Simulation summary

r2SCAN ΔSCF on r2SCAN+rVV10 geometries gives a surface Ni atom (bonded to H and 4 Si, and to Si of the adsorbate; 0.2 Å above the adsorbate-free surface's top heavy atom) beside intact adsorbed SiH3 on bare NiSi(010), in the setting Pnma, whose b is the shortest axis (coverage 0.89 per nm²) (remark: its lab check passed, but had no case like this; the thin slab distorts; the surface is metastable, as it has a lower form; at best metastable, as a reacted form is lower) a Ni 2p3/2 CLS relative to the substrate component of -0.53 eV, an initial-state contribution to the substrate-referenced nickel 2p3/2 binding-energy shift of -0.51 eV and a Ni 2p3/2 core-level shift from the substrate line (final-state part only) of -0.02 eV.